Relaxed structures from a DFT study of interstitial Mn at the 90° Shockley partial in Si (Fd-3m)

They can include metastable forms and reference structures, such as a clean host or a free molecule. Learned potentials proposed many of the starting structures, and made any amorphous part.

The defect in the dipole's cell (MnSi576, net moment 3 μB), relaxed in r2SCAN:
577
Lattice="18.8433 -18.9121 -0.0004 21.0148 18.9121 -0.0003 0 0 15.3992" pbc="T T T"
Si 16.463 -12.991 0.041
Si 23.087 -12.999 0.047
Si 18.676 -12.21 0.039
Si 25.26 -12.164 0.042
Si 18.635 -9.852 0.001
Si 11.952 -9.819 0.028
Si 14.186 -9.031 -0.002
Si 7.476 -6.66 0.049
Si 9.705 -5.789 0.046
Si 30.843 3.486 0.028
Si 30.782 5.865 0.031
Si 32.998 6.709 0.038
Si 26.263 9.043 0.001
Si 21.788 9.842 -0.002
Si 28.499 9.853 0.029
Si 15.157 12.18 0.023
Si 21.753 12.203 0.033
Si 17.334 13.003 0.03
Si 23.969 12.989 0.044
Si 21.013 -16.158 0.096
Si 16.566 -15.351 0.077
Si 9.694 -3.374 0.068
Si 5.065 -2.755 0.104
Si 31.728 -2.795 0.051
Si 25.923 -0.498 0.068
Si 35.37 2.764 0.083
Si 8.652 2.892 0.131
Si 4.346 3.561 0.101
Si 23.87 15.349 0.084
Si 17.236 15.357 0.073
Si 19.415 16.159 0.084
Si 31.463 -0.434 0.173
Si 37.947 -0.395 0.169
Si 2.484 0.396 0.182
Si 35.689 0.405 0.207
Si 4.741 -0.399 0.256
Si 9.094 0.614 0.534
Si 27.977 -0.66 1.366
Si 11.363 0.627 1.43
Si 15.745 -0.397 1.701
Si 26.342 -3.695 1.847
Si 19.879 -3.554 1.85
Si 13.146 -3.474 1.829
Si 28.508 -2.908 1.798
Si 22.108 -2.755 1.849
Si 15.446 -2.742 1.83
Si 22.347 -0.402 1.814
Si 18.007 0.391 1.771
Si 24.577 0.377 1.786
Si 18.288 2.741 1.828
Si 24.988 2.71 1.842
Si 11.781 2.908 1.789
Si 27.314 3.425 1.809
Si 20.526 3.542 1.845
Si 13.995 3.597 1.81
Si 14.055 5.936 1.847
Si 21.932 -9.871 1.926
Si 15.297 -9.838 1.929
Si 28.518 -9.8 1.872
Si 17.527 -9.06 1.922
Si 24.124 -9.076 1.921
Si 30.722 -6.779 1.857
Si 17.551 -6.698 1.885
Si 24.121 -6.744 1.889
Si 26.321 -6.006 1.875
Si 13.084 -5.854 1.882
Si 19.781 -5.913 1.881
Si 32.889 -5.939 1.933
Si 27.361 5.823 1.872
Si 20.635 5.902 1.876
Si 29.611 6.627 1.947
Si 16.261 6.705 1.869
Si 22.87 6.688 1.886
Si 9.689 6.796 1.866
Si 16.278 9.051 1.902
Si 22.901 9.052 1.918
Si 11.899 9.815 1.866
Si 25.134 9.835 1.929
Si 18.476 9.852 1.914
Si 18.436 12.207 1.949
Si 17.699 -16.15 2.011
Si 19.895 -15.361 2.013
Si 13.105 -13.006 1.973
Si 19.785 -13.008 1.97
Si 15.329 -12.208 1.963
Si 21.981 -12.219 1.967
Si 10.818 -9.024 1.955
Si 10.826 -6.62 1.96
Si 6.318 -5.892 1.979
Si 32.814 -3.593 1.971
Si 6.244 -3.52 2.016
Si 34.964 -2.753 1.998
Si 8.465 -2.653 2.029
Si 31.973 2.698 2.002
Si 5.444 2.762 2.036
Si 34.199 3.535 2.001
Si 7.572 3.654 2.044
Si 7.511 5.986 1.973
Si 29.614 9.031 1.955
Si 25.108 12.207 1.963
Si 20.636 12.997 1.961
Si 20.53 15.353 2.001
Si 22.729 16.143 2.015
Si 1.413 -0.408 2.099
Si 34.544 -0.412 2.121
Si 39.019 0.403 2.086
Si 32.224 0.337 2.244
Si 5.809 0.415 2.205
Si 8.09 -0.316 2.393
Si 12.378 -0.306 3.426
Si 27.78 0.33 3.505
Si 14.672 0.405 3.603
Si 29.602 -3.722 3.722
Si 12.024 -2.647 3.746
Si 19.056 -0.405 3.718
Si 25.554 -0.408 3.739
Si 21.299 0.403 3.742
Si 15.001 2.749 3.728
Si 10.78 3.756 3.74
Si 25.222 -9.84 3.849
Si 14.168 -9.052 3.849
Si 20.846 -9.065 3.847
Si 27.421 -9.069 3.808
Si 27.412 -6.753 3.796
Si 14.193 -6.671 3.812
Si 20.865 -6.708 3.813
Si 29.619 -6.035 3.762
Si 16.445 -5.907 3.805
Si 23.074 -5.912 3.809
Si 23.16 -3.558 3.781
Si 16.54 -3.544 3.764
Si 18.798 -2.758 3.771
Si 25.37 -2.771 3.758
Si 28.366 2.639 3.763
Si 21.613 2.75 3.767
Si 17.224 3.537 3.756
Si 23.883 3.534 3.766
Si 17.327 5.895 3.79
Si 23.98 5.897 3.805
Si 10.784 6.061 3.779
Si 13.001 6.743 3.777
Si 19.543 6.694 3.804
Si 26.239 6.651 3.803
Si 26.262 9.038 3.845
Si 12.998 9.065 3.792
Si 19.571 9.053 3.835
Si 21.788 9.842 3.847
Si 15.191 9.852 3.823
Si 21.013 -16.161 3.945
Si 16.561 -15.354 3.928
Si 16.46 -12.995 3.893
Si 23.085 -13.003 3.898
Si 18.674 -12.212 3.889
Si 25.258 -12.171 3.894
Si 11.929 -9.853 3.879
Si 18.634 -9.852 3.852
Si 7.475 -6.66 3.898
Si 9.705 -5.79 3.896
Si 9.695 -3.374 3.918
Si 31.738 -2.866 3.926
Si 35.364 2.759 3.933
Si 30.715 3.37 3.897
Si 30.715 5.788 3.888
Si 32.949 6.659 3.891
Si 28.497 9.853 3.878
Si 15.15 12.192 3.854
Si 21.752 12.203 3.881
Si 17.331 13.004 3.875
Si 23.969 12.988 3.892
Si 23.87 15.349 3.932
Si 17.226 15.357 3.916
Si 19.407 16.156 3.928
Si 5.066 -2.756 3.953
Si 37.916 -0.4 3.996
Si 2.485 0.393 4.029
Si 35.643 0.395 4.028
Si 8.655 2.892 3.981
Si 4.345 3.558 3.95
Si 4.742 -0.4 4.104
Si 31.249 -0.59 4.27
Si 9.099 0.614 4.384
Si 28.996 -0.629 5.225
Si 11.368 0.627 5.282
Si 28.615 -2.905 5.642
Si 15.737 -0.396 5.561
Si 17.995 0.394 5.638
Si 11.782 2.909 5.641
Si 28.521 -9.808 5.727
Si 30.72 -6.775 5.698
Si 17.549 -6.699 5.736
Si 24.152 -6.709 5.734
Si 13.082 -5.856 5.733
Si 19.779 -5.912 5.734
Si 26.355 -5.939 5.712
Si 19.878 -3.553 5.703
Si 26.405 -3.602 5.68
Si 13.144 -3.475 5.681
Si 22.108 -2.751 5.704
Si 15.442 -2.743 5.683
Si 22.341 -0.397 5.678
Si 24.571 0.406 5.674
Si 18.289 2.742 5.68
Si 24.958 2.743 5.703
Si 20.529 3.544 5.696
Si 27.262 3.482 5.694
Si 13.996 3.597 5.661
Si 14.056 5.936 5.697
Si 20.636 5.903 5.726
Si 27.337 5.859 5.739
Si 16.261 6.707 5.717
Si 22.871 6.69 5.735
Si 9.691 6.79 5.719
Si 16.277 9.054 5.745
Si 11.898 9.818 5.712
Si 13.095 -13.018 5.819
Si 19.79 -13.002 5.819
Si 15.321 -12.213 5.81
Si 21.987 -12.209 5.816
Si 21.944 -9.856 5.776
Si 15.293 -9.843 5.778
Si 17.523 -9.062 5.772
Si 24.139 -9.051 5.769
Si 10.814 -9.028 5.805
Si 10.825 -6.623 5.81
Si 32.901 -5.973 5.791
Si 6.318 -5.893 5.828
Si 32.834 -3.641 5.837
Si 34.971 -2.761 5.85
Si 31.959 2.661 5.845
Si 34.183 3.523 5.844
Si 7.513 5.983 5.824
Si 29.596 6.626 5.802
Si 29.61 9.03 5.804
Si 22.901 9.053 5.768
Si 25.135 9.832 5.776
Si 18.477 9.851 5.763
Si 18.435 12.206 5.795
Si 25.108 12.205 5.811
Si 20.635 12.995 5.809
Si 20.529 15.352 5.846
Si 17.702 -16.149 5.856
Si 19.898 -15.358 5.86
Si 6.245 -3.521 5.865
Si 8.465 -2.654 5.878
Si 1.403 -0.41 5.938
Si 39.004 0.4 5.916
Si 5.446 2.76 5.885
Si 7.573 3.653 5.893
Si 22.728 16.141 5.862
Si 34.597 -0.414 5.988
Si 32.308 0.314 6.13
Si 5.814 0.414 6.051
Si 8.092 -0.316 6.24
Si 12.378 -0.305 7.282
Si 28.036 0.309 7.264
Si 25.745 -0.406 7.504
Si 14.673 0.406 7.464
Si 27.417 -6.734 7.639
Si 29.634 -6.049 7.622
Si 29.638 -3.744 7.586
Si 16.542 -3.542 7.616
Si 23.191 -3.541 7.624
Si 18.801 -2.756 7.624
Si 25.411 -2.749 7.602
Si 12.023 -2.647 7.597
Si 19.064 -0.403 7.578
Si 21.31 0.405 7.609
Si 28.406 2.648 7.593
Si 15.003 2.751 7.581
Si 21.607 2.755 7.626
Si 17.227 3.539 7.609
Si 23.87 3.547 7.632
Si 10.778 3.754 7.592
Si 17.327 5.898 7.641
Si 10.784 6.058 7.632
Si 13 6.744 7.625
Si 12.998 9.066 7.64
Si 16.463 -12.992 7.738
Si 23.089 -12.999 7.746
Si 18.677 -12.207 7.737
Si 25.26 -12.166 7.742
Si 11.931 -9.85 7.728
Si 18.639 -9.847 7.7
Si 25.226 -9.833 7.697
Si 20.853 -9.056 7.695
Si 27.421 -9.054 7.652
Si 14.17 -9.05 7.699
Si 7.474 -6.659 7.748
Si 14.194 -6.669 7.662
Si 20.878 -6.698 7.66
Si 16.447 -5.905 7.655
Si 23.092 -5.897 7.655
Si 9.704 -5.789 7.746
Si 30.736 3.381 7.742
Si 30.725 5.796 7.734
Si 23.973 5.908 7.664
Si 19.546 6.692 7.657
Si 26.229 6.671 7.67
Si 32.955 6.665 7.739
Si 19.572 9.051 7.685
Si 26.257 9.05 7.704
Si 15.196 9.837 7.677
Si 21.789 9.839 7.699
Si 28.495 9.855 7.729
Si 15.161 12.171 7.71
Si 21.753 12.2 7.73
Si 17.337 12.999 7.725
Si 23.97 12.982 7.742
Si 21.017 -16.159 7.79
Si 16.565 -15.352 7.771
Si 9.694 -3.374 7.769
Si 31.772 -2.891 7.786
Si 5.066 -2.757 7.801
Si 37.946 -0.398 7.85
Si 35.369 2.757 7.774
Si 8.652 2.892 7.831
Si 4.348 3.561 7.798
Si 23.871 15.344 7.78
Si 17.237 15.351 7.765
Si 19.416 16.155 7.777
Si 4.744 -0.4 7.946
Si 2.491 0.396 7.864
Si 35.687 0.399 7.885
Si 31.336 -0.608 8.142
Si 9.092 0.614 8.235
Si 29.085 -0.624 9.108
Si 11.359 0.627 9.132
Si 15.751 -0.396 9.418
Si 26.426 -3.584 9.533
Si 13.145 -3.473 9.531
Si 19.898 -3.545 9.548
Si 28.642 -2.896 9.494
Si 15.444 -2.741 9.534
Si 22.135 -2.742 9.547
Si 22.441 -0.394 9.505
Si 18.017 0.393 9.502
Si 24.712 0.401 9.467
Si 18.292 2.743 9.535
Si 24.992 2.745 9.541
Si 11.781 2.907 9.491
Si 27.29 3.472 9.531
Si 13.994 3.601 9.511
Si 14.054 5.941 9.548
Si 15.299 -9.837 9.626
Si 21.95 -9.85 9.624
Si 28.519 -9.799 9.574
Si 17.53 -9.056 9.62
Si 24.145 -9.044 9.617
Si 30.732 -6.784 9.557
Si 17.559 -6.693 9.583
Si 24.162 -6.7 9.582
Si 32.915 -5.987 9.644
Si 13.083 -5.854 9.582
Si 19.791 -5.904 9.581
Si 26.365 -5.924 9.562
Si 20.532 3.54 9.559
Si 20.637 5.901 9.583
Si 27.352 5.852 9.585
Si 29.607 6.631 9.649
Si 16.261 6.707 9.569
Si 22.872 6.688 9.598
Si 9.688 6.796 9.567
Si 16.278 9.052 9.602
Si 22.9 9.052 9.625
Si 11.901 9.811 9.566
Si 18.478 9.849 9.613
Si 25.135 9.83 9.638
Si 18.439 12.202 9.645
Si 17.712 -16.144 9.7
Si 19.906 -15.352 9.706
Si 13.105 -13.011 9.665
Si 19.796 -12.997 9.666
Si 15.331 -12.207 9.657
Si 21.992 -12.203 9.664
Si 10.817 -9.023 9.653
Si 10.826 -6.62 9.659
Si 6.316 -5.892 9.678
Si 32.863 -3.659 9.692
Si 6.242 -3.519 9.715
Si 34.991 -2.763 9.702
Si 8.463 -2.653 9.728
Si 31.984 2.667 9.687
Si 5.442 2.762 9.735
Si 34.203 3.53 9.687
Si 7.571 3.654 9.743
Si 7.511 5.986 9.673
Si 29.613 9.034 9.652
Si 25.107 12.204 9.668
Si 20.639 12.993 9.659
Si 20.534 15.349 9.695
Si 22.733 16.141 9.709
Si 1.432 -0.408 9.78
Si 34.647 -0.411 9.839
Si 39.051 0.409 9.753
Si 5.804 0.414 9.902
Si 32.372 0.326 9.982
Si 8.084 -0.316 10.091
Si 12.372 -0.305 11.127
Si 28.09 0.335 11.131
Si 14.663 0.408 11.306
Si 29.652 -3.741 11.439
Si 12.021 -2.647 11.446
Si 19.125 -0.406 11.428
Si 25.804 -0.414 11.363
Si 28.467 2.675 11.431
Si 15 2.752 11.428
Si 10.777 3.756 11.44
Si 18.644 -9.842 11.549
Si 25.227 -9.83 11.546
Si 20.857 -9.053 11.544
Si 14.177 -9.041 11.547
Si 27.422 -9.048 11.502
Si 14.2 -6.662 11.51
Si 20.883 -6.697 11.509
Si 27.42 -6.727 11.49
Si 29.639 -6.047 11.473
Si 16.454 -5.9 11.502
Si 23.096 -5.897 11.504
Si 16.552 -3.537 11.462
Si 23.2 -3.543 11.472
Si 18.815 -2.753 11.468
Si 25.418 -2.746 11.46
Si 21.411 0.393 11.459
Si 21.638 2.748 11.478
Si 17.223 3.541 11.458
Si 23.903 3.522 11.481
Si 17.325 5.899 11.492
Si 23.987 5.888 11.517
Si 10.782 6.061 11.479
Si 26.246 6.641 11.527
Si 12.998 6.748 11.479
Si 19.542 6.696 11.507
Si 12.997 9.07 11.498
Si 19.571 9.055 11.537
Si 15.196 9.84 11.533
Si 21.013 -16.158 11.643
Si 16.583 -15.341 11.618
Si 16.474 -12.983 11.586
Si 23.088 -12.998 11.596
Si 18.686 -12.201 11.585
Si 25.26 -12.164 11.592
Si 11.94 -9.838 11.575
Si 7.473 -6.658 11.598
Si 9.704 -5.789 11.595
Si 9.692 -3.373 11.618
Si 31.793 -2.895 11.626
Si 35.394 2.77 11.616
Si 30.779 3.408 11.586
Si 4.345 3.561 11.649
Si 30.743 5.813 11.579
Si 32.971 6.679 11.586
Si 26.266 9.033 11.56
Si 21.787 9.843 11.551
Si 28.498 9.856 11.577
Si 15.163 12.175 11.572
Si 21.752 12.204 11.583
Si 17.342 12.994 11.576
Si 23.968 12.989 11.594
Si 17.247 15.343 11.617
Si 23.869 15.35 11.633
Si 19.424 16.154 11.626
Si 5.065 -2.755 11.653
Si 38.005 -0.394 11.68
Si 2.481 0.395 11.727
Si 35.781 0.419 11.696
Si 8.651 2.893 11.68
Si 4.738 -0.399 11.804
Si 31.403 -0.603 11.959
Si 9.09 0.614 12.084
Si 29.185 -0.651 12.971
Si 11.359 0.627 12.981
Si 15.745 -0.396 13.249
Si 28.638 -2.897 13.344
Si 18.01 0.393 13.32
Si 11.779 2.908 13.34
Si 28.52 -9.799 13.422
Si 30.723 -6.765 13.421
Si 17.559 -6.691 13.432
Si 24.161 -6.7 13.434
Si 13.085 -5.852 13.43
Si 19.79 -5.909 13.429
Si 26.365 -5.918 13.413
Si 19.893 -3.55 13.396
Si 26.415 -3.576 13.397
Si 13.147 -3.473 13.378
Si 22.133 -2.768 13.4
Si 15.447 -2.741 13.378
Si 22.484 -0.428 13.4
Si 24.781 0.372 13.386
Si 18.294 2.742 13.377
Si 24.985 2.729 13.418
Si 27.348 3.435 13.397
Si 20.535 3.543 13.396
Si 13.992 3.598 13.36
Si 14.054 5.937 13.398
Si 20.637 5.902 13.426
Si 16.259 6.707 13.421
Si 22.873 6.686 13.439
Si 9.689 6.796 13.416
Si 11.898 9.826 13.423
Si 13.124 -12.988 13.513
Si 19.792 -12.999 13.518
Si 15.345 -12.194 13.506
Si 21.989 -12.205 13.515
Si 21.948 -9.851 13.475
Si 15.306 -9.827 13.475
Si 17.534 -9.052 13.469
Si 10.822 -9.021 13.503
Si 24.144 -9.044 13.467
Si 10.828 -6.618 13.507
Si 32.909 -5.968 13.502
Si 6.317 -5.892 13.529
Si 34.991 -2.768 13.545
Mn 27.18 0.941 13.47
Si 32.032 2.707 13.519
Si 34.236 3.558 13.532
Si 27.37 5.836 13.46
Si 7.512 5.987 13.523
Si 29.624 6.635 13.499
Si 29.615 9.038 13.501
Si 16.278 9.052 13.455
Si 22.902 9.051 13.47
Si 25.135 9.833 13.481
Si 18.476 9.852 13.466
Si 18.437 12.206 13.502
Si 25.107 12.207 13.514
Si 20.636 12.998 13.513
Si 17.704 -16.145 13.558
Si 19.9 -15.355 13.561
Si 32.845 -3.635 13.559
Si 6.243 -3.52 13.566
Si 8.463 -2.653 13.579
Si 1.413 -0.406 13.649
Si 34.768 -0.404 13.626
Si 39.021 0.405 13.633
Si 5.443 2.762 13.585
Si 7.571 3.655 13.593
Si 20.532 15.355 13.552
Si 22.73 16.145 13.565
Si 32.567 0.385 13.703
Si 5.806 0.415 13.754
Si 8.086 -0.316 13.942
Si 12.377 -0.305 14.974
Si 29.264 0.353 15.15
Si 19.081 -0.406 15.248
Si 14.671 0.406 15.15
Si 27.423 -9.049 15.349
Si 27.416 -6.727 15.34
Si 29.628 -6.011 15.338
Si 29.61 -3.693 15.313
Si 23.165 -3.576 15.331
Si 16.549 -3.537 15.31
Si 18.808 -2.756 15.315
Si 25.367 -2.79 15.328
Si 12.024 -2.647 15.295
Si 21.336 0.401 15.275
Si 15.002 2.75 15.276
Si 28.606 2.653 15.319
Si 21.619 2.751 15.319
Si 17.226 3.538 15.303
Si 23.883 3.527 15.339
Si 10.777 3.756 15.29
Si 17.327 5.896 15.34
Si 10.782 6.061 15.329
Si 12.999 6.744 15.327
Si 12.998 9.065 15.344
Si 25.226 -9.83 15.396
Si 20.847 -9.067 15.395
Si 14.203 -6.656 15.36
Si 20.867 -6.712 15.36
Si 16.455 -5.898 15.352
Si 23.077 -5.923 15.357
Si 23.981 5.892 15.359
Si 19.543 6.694 15.354
Si 26.235 6.657 15.373
Si 19.572 9.053 15.386
Si 15.193 9.844 15.383
